Simulation summary

CsSrH2F (P4/mmm), at 0.5 GPa; r2SCAN; volume strain εV: -1.889 %
TaNbPd3 (No. 63); PET-OMAD-S (machine-learned potential); lowest q = 0 optical phonon frequency ν_opt (minus sign if imaginary): 77.66 cm-1
Ir6Al2B (No. 225); PET-MAD-S 1.6 (machine-learned potential); longitudinal sound velocity vl (polycrystalline): 5.126 km s⁻¹; transverse acoustic velocity vT in polycrystalline form: 2.722 km s⁻¹; Debye temperature derived from elastic moduli: 379.6 K
Nb2VSi2 (No. 127); r2SCAN; V/N: 15.0 A^3/atom
Mn2OsAl3 (P4/mmm); PBEsol; calculated VBM–CBM gap: 0.00 eV
Zr2AuZn (No. 65); r2SCAN+rVV10; V/N: 18.8 A^3/atom
Sc2MoSi5 (I4mm); r2SCAN+rVV10; V/N: 15.1 A^3/atom
Hf2MoCu (No. 225); SCAN; V/N: 17.1 A^3/atom
LaLu2In (No. 123); MACE-MPA-0 (machine-learned potential); Voigt–Reuss–Hill shear modulus: 23.85 GPa; VRH-averaged elastic modulus E: 61.07 GPa; single-crystal elastic constant C11: 77.21 GPa; single-crystal elastic constant C12: 20.79 GPa; single-crystal elastic constant C13: 40.63 GPa; single-crystal elastic constant C33: 58.07 GPa
HfPd2 (P6/mmm); r2SCAN; lowest q = 0 optical phonon frequency ν_opt (minus sign if imaginary): -63.91 cm-1
rhombohedral InSe, +2.4% isotropic strain within the (0001) plane; LDA; E_strained − E_unstrained: 7.482 meV per atom; ⟨σ∥⟩ (tension positive): 1.718 GPa
MgYCu2 (No. 225); HISS; electronic DOS in a window of about ±0.2 eV centered on the Fermi energy: 0.715 states/eV per atom; Fermi velocity averaged over the Fermi surface: 5.523 10⁵ m/s